DFT results

## Al4Mn, (110) thin film, slab thickness ca. 9 Å, Miller indices {210} in the underlying cubic lattice, Ga substitution at the outermost Al positions
optPBE-vdW results
work function: 4.5 eV

## Ni7Fe2 in P-31m, No. 162, (0001) surface, 18.1 Å thick film
r2SCAN results
work function: 4.8 eV

## GaCoZr in P-62m, No. 189, (10-10) surface, 19.8 Å thick film
r2SCAN results
work function: 4.0 eV

## AuPt3Sb8 in R-3, No. 148, (0001) surface, 7.5 Å thick film
r2SCAN results
work function: 4.8 eV

## U2SbAsSe2 in P21/m, No. 11, (010) surface, 8.0 Å thick film
PBEsol results
work function: 4.1 eV

## Cu3Au in I4/mmm, No. 139, (100) surface, 3.7 Å thick film
r2SCAN results
remark: doubtful
work function: 4.9 eV

## Zn6Ag5Au in C2/m, No. 12, (100) surface, 13.5 Å thick film
HSE06 results
remark: doubtful: the k-mesh, or the interpolation on it, may be too coarse
work function: 4.7 eV

## Pt3Nb, (100) thin film, approx. thickness 9 Å, Ni instead of the outermost Pt
HSE06 results
work function: 4.3 eV

## NiCo2Nb in R-3m, No. 166, (0001) surface, 6.2 Å thick film
PBEsol results
work function: 4.9 eV

## Sc4Ir2Rh in R-3m, (0001) surface, 14.6 Å film
optB88-vdW results
work function: 2.4 eV

## CaYPt2 in P4/mmm, (110) surface, 12.2 Å film
r²SCAN+SOC results
work function: 3.1 eV

## YAuSi, (001) film, about 12 Å thick (on the ordered crystal's own axes)
PBEsol results
work function: 3.2 eV

## RhZrAs in P-62m, No. 189, (10-10) surface, 22.9 Å thick film
r2SCAN results
remark: doubtful: the cell's symmetry or starting geometry may have kept it from a lower structure
work function: 3.5 eV

## ZnRh5Mg4 in P4/mmm, No. 123, (110) surface, 6.5 Å thick film
rev-vdW-DF2 results
work function: 4.7 eV

## AgAuScY in F-43m, No. 216, (110) surface, 9.8 Å thick film
HISS results
work function: 3.6 eV

## ZnPdYb, (001) thin film, thickness: approx. 8 Å
rev-vdW-DF2 results
work function: 3.0 eV

## Rh2WMg in P4/mmm, No. 123, (110) surface, 6.1 Å thick film
HSE06 results
work function: 4.4 eV

## Sn2ZnPdSr, (100) thin film, thickness ≈ 9 Å, indices referred to the ordered cell
HSE06 results
work function: 4.0 eV

## Ti3Te4, (110) thin film, thickness: approx. 7 Å
LDA results
work function: 4.6 eV

## MoV2 in I4/mmm, No. 139, (110) surface, 10.6 Å thick film
r²SCAN+SOC results
work function: 4.7 eV

## GaPtZr4 in I422, No. 97, (100) surface, 13.3 Å thick film
r²SCAN+SOC results
work function: 3.2 eV

## RuIn3, (100) film, about 7 Å thick, with Cd for the outermost In
BEEF-vdW results
work function: 4.0 eV

## Ag2Pd in Pnma, No. 62, (001) surface, 18.1 Å thick film
BEEF-vdW results
work function: 4.8 eV

## Pd3Mo in I4/mmm, No. 139, (100) surface, 5.7 Å thick film
LDA results
work function: 5.1 eV